{"compound": "quadruple perovskite Fe4Cu3CaO12", "space_group": "Im-3, cubic", "system": "element: Cu", "method": "PBEsol, harmonic", "lowest Γ-point optical phonon frequency (PBEsol, negative if imaginary) [cm⁻¹]": 159, "highest Γ-point phonon frequency without LO-TO splitting (PBEsol) [cm⁻¹]": 631, "PBEsol frequency of the softest cell-doubling mode (negative values denote imaginary modes) [cm⁻¹]": 129, "largest imaginary phonon frequency from PBEsol (shown as negative, 0 if none) [cm⁻¹]": 0, "highest phonon frequency calculated with PBEsol [cm⁻¹]": 656, "mean vibrational frequency calculated with the PBEsol functional [cm⁻¹]": 376}